Calculated properties

Compound & Case & Theory & Remark & IR band intensity per simulation cell (electric field along the surface normal) [km/mol] \\
\hline
(110)-oriented silicon with hydrogen surface termination outside the reaction site & band of the Si-Cl stretch of Cl bonded to Si (mixed with the motion of the slab's own bonds; one mode per cell) at the reacting site before the step Cl* + H* → HCl(g) (at two bonded surface atoms (Si-Cl and Si-H)), A$_{cell}$ = 1.3 nm² & rev-vdW-DF2 & not checked against measurements & 12 \\
amorphous SiO2 with 4.1 OH per nm² & band of the antisymmetric C-H stretch of CH3 bonded to N (the lower in wavenumber of 2 such; 3 modes per cell) at the reacting site before the step O-H* + O-Hf(NEtMe)3* → (O)2Hf(NEtMe)2* + HNEtMe (earlier: Hf(NEtMe)4 binds at O-H and loses NEtMe as HNEtMe), 1.5 nm² cell & r²SCAN+rVV10 & not checked against measurements; one small patch, and a learned potential made the glass & 3.8 \\